DFT results

Calculations on the band of the O-H stretch of weakly hydrogen-bonded OH bonded to Si (the lower in wavenumber of 2 such; 3 modes per cell) at the reacting site before the step O-SiMe3* + Al2Me6 → O-Al2Me5* + SiMe4 (earlier: SiMe3(NMe2) binds at O-H and loses NMe2 as HNMe2) on α-cristobalite SiO2(101) surface with 4.9 single silanol groups per nm² (1.6 nm² cell) with PBEsol yield an avg. bond length (stretching bonds) of 0.984 Å. With rev-vdW-DF2, we obtain for the band of the C-H stretch of CH3 bonded to three Mo (one mode per cell) at the reacting site before the step Me* → CH2* + H* (earlier: Me is adsorbed alone) on clean Mo(110) (1.1 nm² cell) an avg. bond length (stretching bonds) of 1.120 Å. With rev-vdW-DF2, we obtain for the band of the antisymmetric Mo-Cl stretch of Cl bonded to Mo and Ru (one mode per cell) at the reacting site after the step MoCl4* → MoCl3* + Cl* (earlier: MoCl5 dissociates at its bond to Cl) on clean Ru(0001) (1.0 nm² cell) (remark: the product may have lower forms) an avg. bond length (stretching bonds) of 2.373 Å. With PBEsol, we obtain for the band of the Si-C stretch of CH3 bonded to Si (one mode per cell) at the reacting site after the step SiH3CH3(g) → SiH3* + CH3* (at the two atoms of one dimer (bare Si and bare Ge)) on Si(001)-(2×1):H surface (termination intact outside the sites involved) (2.4 nm² cell) (remark: the product may have lower forms) an avg. bond length (stretching bonds) of 1.887 Å. With PBEsol, we obtain for the band of the O-H stretch of hydrogen-bonded OH bonded to two Hf (the higher in wavenumber of 2 such; one mode per cell) at the reacting site after the step O-HfCl3* + H2O → O-HfCl2(OH)* + HCl (earlier: HfCl4 binds at O-H and loses Cl as HCl) on amorphous HfO2 with 6.7 OH per nm² (1.2 nm² cell) (remark: one small patch, and a learned potential made the glass; the product may have lower forms) an avg. bond length (stretching bonds) of 0.994 Å.